Computed values

PdNi$_2$B (space group Cmcm, #63), gallium on the boron site, 1 out of 6
functional: r2SCAN
D(E) averaged from about 0.4 eV below to about 0.4 eV above E$_F$: 0.729 states/eV per atom

Ag2O3 (space group Fdd2), Bi substituting for Ag, 1 in 12
functional: HSE06
calculated largest eigenvalue gap in the neighborhood of the Fermi level: 0.952 eV
calculated energy gap between occupied and unoccupied states: 0.372 eV

MnCoP$_6$ (space group C2/m, #12), neutral vacancy on the manganese sublattice, cell size N$_{atoms}$ = 32
functional: HISS
D(E) averaged from about 0.4 eV below to about 0.4 eV above E$_F$: 0.116 states/eV per atom
spin polarization ratio near the Fermi energy: -13.76 %
M$_{tot}$ per cell: 8.215 Bohr magnetons
maximum atom-resolved spin moment: 3.464 Bohr magnetons

IrO2 (space group Pa-3), Cd substituting for Ir, 1 in 16
functional: BEEF-vdW
remark: doubtful: it includes the strain energy of another functional's geometry
ΔE$_{sub}$: 0.11 eV

(110)-oriented Ga$_8$Sn surface (space group I4/mmm, #139), 18.4 Å slab
functional: r2SCAN
surface energy γ: 0.55 J/m2

MgPt4Ni2Pd2 (space group Imm2)
functional: vdW-DF2
D(E) averaged from about 0.4 eV below to about 0.4 eV above E$_F$: 1.288 states/eV per atom
spin polarization ratio near the Fermi energy: -25.55 %
maximum atom-resolved spin moment: 0.658 Bohr magnetons

Ru$_3$Pt$_2$ (space group I4/mmm, #139), neutral vacancy on the platinum sublattice, cell size N$_{atoms}$ = 25
functional: r2SCAN
D(E) averaged from about 0.4 eV below to about 0.4 eV above E$_F$: 1.058 states/eV per atom

Nb$_2$RhAl$_3$ (space group P6$_3$/mmc, #194)
functional: PET-OMat-S (machine-learned potential)
remark: without LO-TO splitting
top zone-centre optical mode: 499 cm-1

InGa$_7$P$_2$As$_6$ (space group Cmm2, #35), neutral native gallium interstitial, cell size N$_{atoms}$ = 32
functional: r2SCAN
maximum host-atom displacement: 0.197 Å

(0001)-oriented CrAl$_3$ surface (space group P6$_3$/mmc, #194), 4.5 Å slab
functional: r2SCAN
magnetic moment: 0.89 μB per atom

SrP$_3$ (space group C2/m, #12)
functional: DD-RSH-CAM
calculated largest eigenvalue gap in the neighborhood of the Fermi level: 1.016 eV
calculated energy gap between occupied and unoccupied states: 1.016 eV

Sc8BiSb5 (space group I-4), As substituting for Sb (site 1 of 2), 1 in 10
functional: AM05
remark: doubtful: it includes the strain energy of another functional's geometry
ΔE$_{sub}$: -0.58 eV

Bi2InSbTe6, (010) film, about 10 Å thick (on the ordered crystal's own axes), with Ga for the outermost Sb
functional: r2SCAN
E$_{vac}$ − E$_F$: 4.25 eV

W$_3$Mo$_2$S$_5$Se$_5$ (space group Cm, #8), sheet, 2 ML
functional: HISS
calculated lowest direct bandgap: 2.020 eV
hole effective mass (harmonic mean over directions): 0.978 mₑ

(001)-oriented scheelite holmium orthovanadate surface, 5.5 Å slab
functional: r2SCAN
valence band maximum below the vacuum level: 7.40 eV

TiNi$_4$Al$_5$ (space group P4/mmm, #123)
functional: MACE-MPA-0 (machine-learned potential)
V/N: 12.8 A^3/atom

(100)-oriented TaNiGa surface (space group I4mm, #107), 11.4 Å slab
functional: PBEsol
calculated energy band gap: 0.00 eV

CaZnSi$_2$N$_4$ (space group I$\bar{4}$, #82), neutral vacancy on the silicon sublattice (site 1 of 2), cell size N$_{atoms}$ = 40
functional: PBEsol
calculated largest eigenvalue gap in the neighborhood of the Fermi level: 1.749 eV
calculated energy gap between occupied and unoccupied states: 1.749 eV

WMoS$_4$ (space group Pc, #7), sheet, 2 ML
functional: r²SCAN+D3(BJ)
remark: doubtful
valence band maximum below the vacuum level: 5.52 eV

Ag5Te2Se (space group C2/c), (010) surface, 13.4 Å film
functional: HSE06
calculated energy band gap: 0.00 eV

Si7C4Ge3 (space group P1), neutral Si vacancy (site 5 of 7), 28-atom cell, from the pure elements
functional: r²SCAN+SOC
E$_f$: 1.37 eV

Fe3Rh4Cu (space group P4/mmm), Ni substituting for Cu, 1 in 4
functional: PBEsol
remark: doubtful
M$_{tot}$ per cell: 50.89 Bohr magnetons

SnGe (space group P2$_1$, #4), neutral vacancy on the tin sublattice (site 3 of 3), cell size N$_{atoms}$ = 24
functional: HSE06
calculated energy gap between occupied and unoccupied states: 0.000 eV

Nb5AlSn2 (space group I4/mcm)
functional: PBEsol
D(E) averaged from about 0.4 eV below to about 0.4 eV above E$_F$: 0.637 states/eV per atom